{"formula": "2D SnS (monolayer, SnS prototype)", "case": "biaxial strain of +2%, optimized from a polar starting geometry", "xc": "DFT (PBEsol)", "remark": "not checked against measurements", "lattice constant along the armchair direction [Å]": 4.170, "zigzag-direction cell parameter [Å]": 4.126, "thickness from atomic positions (z_max − z_min) [Å]": 2.77, "polar displacement of the metal atoms along the armchair direction [Å]": 0.249, "in-plane electric polarisation (P_2D) [pC/m]": 210, "cation effective charge over the full polar displacement [e]": 4.5}
{"formula": "single GeS sheet adopting the SnS crystal structure", "case": "biaxial strain of -2%, optimized from a polar starting geometry", "xc": "DFT (PBEsol)", "remark": "not checked against measurements", "lattice constant along the armchair direction [Å]": 3.951, "zigzag-direction cell parameter [Å]": 3.661, "thickness from atomic positions (z_max − z_min) [Å]": 2.42, "polar displacement of the metal atoms along the armchair direction [Å]": 0.288, "in-plane electric polarisation (P_2D) [pC/m]": 350, "cation effective charge over the full polar displacement [e]": 5.5}
{"formula": "an SnS-type monolayer of GeSe", "case": "at -2% strain along the armchair axis with the other axis held, relaxed from a polar start", "xc": "r2SCAN meta-GGA", "remark": "not checked against measurements", "lattice constant along the armchair direction [Å]": 4.658, "zigzag-direction cell parameter [Å]": 3.753, "thickness from atomic positions (z_max − z_min) [Å]": 2.60, "polar displacement of the metal atoms along the armchair direction [Å]": 0.598, "in-plane electric polarisation (P_2D) [pC/m]": 504, "cation effective charge over the full polar displacement [e]": 4.6}
{"formula": "single SnSe sheet adopting the SnS crystal structure", "case": "biaxial strain of -1%, optimized from a polar starting geometry", "xc": "r²SCAN+rVV10", "remark": "not checked against measurements", "lattice constant along the armchair direction [Å]": 4.437, "zigzag-direction cell parameter [Å]": 4.134, "thickness from atomic positions (z_max − z_min) [Å]": 2.96, "polar displacement of the metal atoms along the armchair direction [Å]": 0.329, "in-plane electric polarisation (P_2D) [pC/m]": 293, "cation effective charge over the full polar displacement [e]": 5.1}